According to DFT (r2SCAN), BiZrTaO6 [P-31c] (remark: without LO-TO splitting) has a highest zone-center phonon frequency of 729 cm⁻¹.